Computed values

According to harmonic transition-state theory on optB88-vdW//rev-vdW-DF2, SiH(ads) → H(ads) + Si(ads) on Ru(0001) at 11.8 nm⁻² F precoverage (supercell area of 1.02 nm²) (remark: the same calculation in rev-vdW-DF2 missed its lab check on clean surfaces' barriers; only an estimate, as no saddle converged) has a log10 of the backward rate constant in s⁻¹ (300 °C, per site at unit coverages) of 8.0.

According to r²SCAN, an extra La atom in amorphous Ru46W28N26 (relaxed from the largest voids, mean over sites) (remark: a learned potential made the glass) has a Bader charge of La (at the easiest hop's saddle) of 1.56 e, a Bader volume of La (at the easiest hop's saddle) of 18.6 Å³, a magnetic moment of La (at the easiest hop's saddle) of 0 μB and a distance from La to its nearest atom (at the easiest hop's saddle) of 2.42 Å.

At the harmonic transition-state theory on optB88-vdW//rev-vdW-DF2 level, the reaction CH3C* → CH3* + C* on Al/Cu-terminated θ-CuAl2(101) (remark: the same calculation in rev-vdW-DF2 missed its lab check on barriers) shows a log10 of the forward rate constant in s⁻¹ (200 °C) of -1.4, a log10 of the forward rate constant in s⁻¹ (300 °C) of 1.2 and a log10 of the forward rate constant in s⁻¹ (400 °C) of 3.0.

According to r2SCAN+rVV10, ZrO2:Zn (Pca2₁, 3.12% cation-site substitution, 1.56% of O sites vacant for charge balance) ((111)-oriented film at +2% biaxial strain, single Zr31ZnO63 special quasirandom structure, lowest unconstrained polarization-switching path found for 32 formula units) has a volume per cation site (at the transition state) of 34.37 Å³ and a computed band gap (at the transition state) of 4.27 eV.

At the PBEsol ΔSCF on r2SCAN+rVV10 geometries level, a Ta atom (bonded to 5 N, and to O of the surface) of intact adsorbed Ta(NMe2)5 on clean m-HfO2(-111) (θ = 0.76 nm⁻²) (remark: not checked against measurements; partly dissociated, with a bond stretched by over 18%; less sure for a transition metal in a compound) shows a core-level Ta 4f7/2 binding-energy shift (relative to Ta bonded to 5 N in gaseous Ta(NMe2)5) of 0.96 eV.

At the PBEsol on r2SCAN geometries level, the point defect Mn_N in Ta5N6 [#193] (remark: not checked against measurements; a structure wasn't relaxed in its final electronic state; the lone guest isn't fully relaxed) shows a solution energy (against bulk Mn and N2) of 4.00 eV.

At the LAK on r2SCAN geometries level, an O atom (bonded to 2 Ga and 1 Zn; 3.98 Å from the defect) at an O vacancy holding one H (charge +1; as H on metal; the missing O was bonded to 2 Ga and 1 Zn; nearest metals Ga at 1.8 Å, Zn at 2.0 Å, Ga at 3.1 Å, Ga at 3.5 Å and Zn at 3.6 Å) in a-GaZnO (Ga:Zn = 1:1) (remark: such values missed their lab check; a learned potential made the glass) shows a quadrupole coupling C_Q of ¹⁷O of 4.55 MHz.

According to r2SCAN ΔSCF on HSE06 geometries, an O atom (bonded to 3 Al at 1.74 to 1.90 Å; 2.6 Å from the defect's centre; 4.7 Å into the amorphous Al2O3 from the other interface) at an O vacancy (charge +2; 5.4 Å into the amorphous Al2O3 from the interface) in a stack of a-Al2O3/β-Ga2O3(-201) (remark: atoms' shifts narrowly missed their lab check; one small model of the interface; the glass has partly ordered; includes a wider rearrangement of the stack; atoms move off their sites) has a core-level O 1s binding-energy shift (relative to the same atom without the defect) of 0.68 eV.